Computed values

Q: What does r2SCAN+SOC give for the TiV2Ir(110) surface (Ama2) (5.9 Å film)?
A: The DOS within ~0.2 eV of E_F is 1.197 states/eV per atom.

Task: estimate the DFT (LDA) result for a freestanding sheet of PtOF2 (Pca2_1) (2 layers).
Answer: EA 8.65 eV

Q: What does rVV10 give for a freestanding sheet of CaOBr (C2/m) (1 layer)?
A: The ionization potential (IP) is 7.45 eV.

Q: What does DFT (r2SCAN) give for Cu substituting for Au (6-fold site) in Au7ZnIn2Sb2 (Fmmm) (1 in 14)?
A: The a is 5.619 Å, the b is 5.618 Å, the lattice parameter c is 32.93 Å, the mean distance between the dopant and its 6 nearest neighbours is 2.729 Å and the relative variation of the volume per atom is -1.319 %.